DFT results

Calculations on Tl4CaO3 (R-3m) with DFT (r2SCAN) yield a mean electron mass of 0.29 m_e.
With r2SCAN+rVV10, we obtain for Hg$_{2}$GeSe$_{4}$ (I$\bar{4}$2m) a mean electron mass of 0.13 m_e.
With DFT (r2SCAN), we obtain for CaPbS2 (P4/mmm) a mean electron mass of 0.18 m_e.
With r2SCAN+rVV10, we obtain for CrLaBaS$_{4}$ (I4mm) a mean electron mass of 0.52 m_e.
With DFT (r2SCAN), we obtain for PbGeO3 (Pm-3m) a mean electron mass of 0.18 m_e.
Calculations on SnZn$_{6}$O$_{8}$ (Fm$\bar{3}$m) with HSE06 with spin-orbit coupling where it matters yield a mean electron mass of 0.25 m_e.
With DFT (r2SCAN), we obtain for CrN (chromium nitride) (P6$_{3}$/mmc) a mean electron mass of 1.14 m_e.
With r2SCAN+rVV10, we obtain for HfGaInS$_{5}$ (P$\bar{3}$m1) a mean electron mass of 0.33 m_e.